First-principles data

(101) surface of α-cristobalite SiO$_{2}$ with 4.9 Q³ silanols/nm², band of the symmetric C-H stretch of CH3 bonded to Si (3 modes per cell) at the reacting site before the step O-SiMe3* + MgCp2 → O-Mg(C5H5)* + Si(C5H5)Me3 (earlier: SiMe3(NMe2) binds at O-H and loses NMe2 as HNMe2), slab model with a cell area of 1.6 nm² | r²SCAN+rVV10 (remark: such values missed their lab check in r2SCAN+rVV10) | intensity-weighted centroid of the harmonic frequencies 3008 cm^-1 | anharmonic frequency (Morse estimate) 2882 cm^-1 | harmonic wavenumber with deuterium substituted for hydrogen 2162 cm^-1
β-Ga$_{2}$O$_{3}$ (space group C2/m, monoclinic), potassium replacing gallium, q = -2 defects on Ga(oct) sites at 1E20/cm³, excl. free-carrier scattering | PBEsol (partly with r²SCAN force constants) + T-matrix and Boltzmann transport (remark: the same calculation in r2SCAN missed its lab check on dopants that give free carriers) | mean inverse phonon lifetime at 1.5 THz from the defect mass difference alone 0.089 ns⁻¹ | mean inverse phonon lifetime at 2 THz from the defect mass difference alone 0.33 ns⁻¹ | mean inverse phonon lifetime at 3 THz from the defect mass difference alone 1.3 ns⁻¹ | mean inverse phonon lifetime at 4 THz from the defect mass difference alone 9.2 ns⁻¹ | mean inverse phonon lifetime at 6 THz from the defect mass difference alone 21 ns⁻¹
the aqueous reaction SiHF2(SiH3) + NH2OH → SiHF2(ONH2) + SiH4, undissociated molecules at 1 mol/L in pure water, no explicit solvent | DLPNO-CCSD(T)/CBS//B3LYP-D4 plus ωB97M-V/SMD solvation (remark: checked against only a few measurements) | free-energy change ΔG from reactants to products at 25 °C -115.2 kJ/mol
cubic InP (space group F$\bar{4}$3m, cubic), hydrogen in an interstitial position adjacent to silicon replacing indium, ground-state configuration in each charge state | r²SCAN | minimum principal component of the elastic dipole tensor for q = 0 (positive = expansive) -5.9 eV | second-largest principal component of the elastic dipole tensor for charge state 0 (positive if the defect expands the lattice) -5.9 eV | elastic dipole tensor, max. principal value (q = 0, > 0 for expansion) -5.3 eV